DFT results

Q: What does r2SCAN+rVV10 with HSE06 band edges give for cubic K2S(111) grown on cubic BeSe(110)?
A: The VBO (K2S − BeSe) is 2.10 eV and the CBO (K2S − BeSe) is 2.12 eV.

Q: What does r2SCAN+rVV10 with HSE06 band edges give for tetragonal PrOBr(001) grown on orthorhombic CsPbBr3(010) (remark: 4f levels left out)?
A: The VBO (PrOBr − CsPbBr3) is -1.98 eV and the CBO (PrOBr − CsPbBr3) is 1.73 eV.

Task: estimate the r2SCAN+rVV10 with HSE06 band edges result for P4/nmm PbClF(001) on Fd-3m Ge(100), fit 3.
Answer: VBO (PbClF − Ge) -3.48 eV and CBO (PbClF − Ge) 0.138 eV

Task: estimate the r2SCAN+rVV10 with HSE06 band edges result for rhombohedral CuAlO2(01-12) grown on cubic PbTe(100).
Answer: VBO (CuAlO2 − PbTe) -1.34 eV and CBO (CuAlO2 − PbTe) 1.77 eV

Q: What does r2SCAN+rVV10 with HSE06 band edges give for TiO2(100) (P4_2/mnm) grown on tetragonal NiF2(100)?
A: The VBO (TiO2 − NiF2) is 0.627 eV and the CBO (TiO2 − NiF2) is -1.99 eV.

Q: What does r2SCAN+rVV10 with HSE06 band edges give for cubic SrTiO3(110) grown on monoclinic TiS3(10-1)?
A: The VBO (SrTiO3 − TiS3) is -1.77 eV and the CBO (SrTiO3 − TiS3) is 0.480 eV.

Q: What does r2SCAN+rVV10 with HSE06 band edges give for cubic LiF(100) grown on tetragonal SnF4(001)?
A: The VBO (LiF − SnF4) is 3.42 eV and the CBO (LiF − SnF4) is 9.73 eV.

Q: What does r2SCAN+rVV10 with HSE06 band edges give for cubic CsBr(110) grown on SiC(110) (F-43m)?
A: The VBO (CsBr − SiC) is -2.10 eV and the CBO (CsBr − SiC) is 1.25 eV.

Q: What does r2SCAN+rVV10 with HSE06 band edges give for cubic NaF(100) grown on rhombohedral NaScO2(10-14)?
A: The VBO (NaF − NaScO2) is -3.34 eV and the CBO (NaF − NaScO2) is -0.293 eV.

Q: What does r2SCAN+rVV10 with HSE06 band edges give for F-43m GaP(111)B on R-3m Th3N4(0001)?
A: The VBO (GaP − Th3N4) is 0.145 eV and the CBO (GaP − Th3N4) is 0.123 eV.

Q: What does r2SCAN+rVV10 with HSE06 band edges give for Fm-3m NaCl(110) on I-42d CuBSe2(101)?
A: The VBO (NaCl − CuBSe2) is -3.73 eV and the CBO (NaCl − CuBSe2) is 0.612 eV.

Q: What does r2SCAN+rVV10 with HSE06 band edges give for trigonal Ba5Ta4O15(0001) grown on cubic CsF(100)?
A: The VBO (Ba5Ta4O15 − CsF) is 1.65 eV and the CBO (Ba5Ta4O15 − CsF) is -1.35 eV.

Task: estimate the r2SCAN+rVV10 with HSE06 band edges result for trigonal MgCl2(0001) grown on hexagonal ZnO(10-10).
Answer: VBO (MgCl2 − ZnO) -2.12 eV and CBO (MgCl2 − ZnO) 2.36 eV

Q: What does r2SCAN+rVV10 with HSE06 band edges give for cubic NaF(100) grown on orthorhombic K2PtS2(001)?
A: The VBO (NaF − K2PtS2) is -5.03 eV and the CBO (NaF − K2PtS2) is 1.40 eV.

Task: estimate the r2SCAN+rVV10 with HSE06 band edges result for rhombohedral NaInSe2(11-20) grown on rhombohedral RbErS2(10-14), fit 3 (remark: 4f levels left out).
Answer: VBO (NaInSe2 − RbErS2) -0.173 eV and CBO (NaInSe2 − RbErS2) -1.55 eV

Q: What does r2SCAN+rVV10 with HSE06 band edges give for trigonal CaMg2Sb2(10-11) grown on monoclinic Ta2O5(100)?
A: The VBO (CaMg2Sb2 − Ta2O5) is 4.30 eV and the CBO (CaMg2Sb2 − Ta2O5) is 0.787 eV.